Within r2SCAN on HSE06 geometries, In on Hf's site next to N on O's site in monoclinic HfO2 (space group P21/c) (charge +1, spin 1/2, on the O site with 3 Hf at a mean 2.08 Å, about C1 symmetry, nucleus: O with 3 Hf at 2.07 to 2.16 Å, 2.59 Å from the atom with the most spin) is found to have an e²qQ/h for ¹⁷O of 0.66 MHz and a local spin population from Voronoi analysis of 0.038 electrons.
Within DD-PBE0 on HSE06 geometries, the complex formed by germanium replacing zirconium and niobium replacing zirconium in monoclinic ZrO₂ (space group P2₁/c) (charge -2, spin 1/2, about C1 symmetry, nucleus: O with 1 Nb at 2.02 Å and 2 Zr at 2.11 to 2.16 Å, 2.02 Å from the atom with the most spin) (remark: the sign means little, as η is near 1) is found to have an e²qQ/h for ¹⁷O of 1.60 MHz.